Simulation summary

compound & symmetry & case & theory & remark & ionisation energy [eV] & measured \\
\hline
VPt3S2Se6 & - & substitutional Rh impurity at the Pt site (Rh_Pt) (site 3 of 3) in a sheet, 16.7% Rh-doped & WC & - & 5.25 & - \\
InSb & P42/mnm & (001) surface, 11.6 Å film & HSE06 & - & 4.85 & InSb (F-43m): ionisation energy 4.8 eV (photoemission threshold) \\
CaCu2O3 & Pmmn & (100) surface, 8.1 Å film & PBEsol+U & - & 4.48 & - \\
Sr2CuO2Br(11-20) surface & R-3m & t_film = 8.0 Å & SG4 & - & 3.13 & - \\
Sn3S4Se2 & - & neutral S-on-Se antisite in a sheet, 36-atom cell & LDA & doubtful & 6.54 & - \\
KICl2(001) surface & C2/c & t_film = 8.7 Å & r²SCAN & - & 6.73 & - \\
ScAlO3 & - & (010)-oriented film, ~8 Å thick, indexed on the ordered crystal's axes, outermost Sc replaced by Y & PBEsol & - & 4.85 & - \\
MgLa2NbO6(11-20) surface & R-3 & t_film = 5.7 Å & HSE06 & - & 3.24 & - \\
In5Cl3I2 & C2/m & (100) surface, 19.0 Å film & r²SCAN & - & 5.26 & - \\
Cd2SeTe(100) surface & Pmn21 & t_film = 8.9 Å & r²SCAN+rVV10 & - & 5.78 & - \\
Ba3Sc2Bi4(010) surface & C2/m & t_film = 4.9 Å & HSE06 & - & 3.87 & - \\
V2MnBr6 & C2/m & two-dimensional structure, 1 ML & PBEsol+SOC & not the ground state & 4.56 & - \\
K5AuCl4(100) surface & C2/m & t_film = 12.9 Å & PBEsol & - & 3.77 & - \\
VSiO3 & C2/c & (001) surface, 7.4 Å film & r²SCAN+D3(BJ)-ATM & not the ground state & 4.09 & - \\
MgTiO3(100) surface & P-1 & t_film = 10.0 Å & r²SCAN & - & 5.83 & - \\
SnZrS3 & Pnma & (010) surface, 7.4 Å film & HSE06 & - & 6.50 & - \\
Sc2CrH6 & Fm-3m & (111) surface, 15.0 Å film & r²SCAN & - & 3.09 & - \\
In2GaAsSb2 & I-4m2 & (100) surface, 4.4 Å film & r²SCAN & - & 4.95 & - \\
alpha-PbO2-type SnO2 & Pbcn & (110) surface, 7.3 Å film & BEEF-vdW & - & 7.58 & SnO2 (P42/mnm): ionisation energy 8.6 eV \\
K2NiF4-type Ca2SiO4(001) surface & - & t_film = 11.6 Å & HSE06 & - & 4.86 & - \\
Cs2MoOCl5(100) surface & I4mm & t_film = 10.7 Å & r²SCAN+D3(BJ) & - & 5.84 & - \\
wurtzite CdTe(10-10) surface & P63mc & t_film = 15.8 Å & PBE0@PBE & - & 6.09 & CdTe (F-43m): ionisation energy 5.8 eV \\
Ga2PSb(11-20) surface & P3m1 & t_film = 8.1 Å & r²SCAN+rVV10 & - & 5.16 & - \\
NaO & Cmce & (110) surface, 6.4 Å film & PBEsol+D3 & - & 2.78 & - \\
BaO(10-10) surface & P63/mmc & t_film = 11.7 Å & PBEsol & - & 2.82 & BaO (Fm-3m): ionisation energy 5 eV (photoemission threshold) \\
Ag5F3Br2(100) surface & C2/m & t_film = 15.4 Å & HSE06 & - & 6.24 & - \\
Cs2CuAuI6(100) surface & I4/mmm & t_film = 8.1 Å & r²SCAN+D4 & - & 6.12 & - \\
RbTiSe2 & - & (001)-oriented film, ~8 Å thick, indexed on the ordered crystal's axes, outermost Se replaced by Te & HSE06 & - & 5.23 & - \\
HfSSe & P21/m & two-dimensional structure, 2-layer stack & HSE06+D3(BJ) & - & 6.35 & - \\
RaPo(110) surface & Fm-3m & t_film = 12.9 Å & HSE06 & - & 4.06 & - \\
InBiTe2(11-20) surface & R3m & t_film = 6.6 Å & r²SCAN+SOC & - & 4.59 & - \\
CuInS2(010) surface & Pna21 & t_film = 11.6 Å & HISS & - & 6.30 & CuInS2 (I-42d): ionisation energy 5.05 eV \\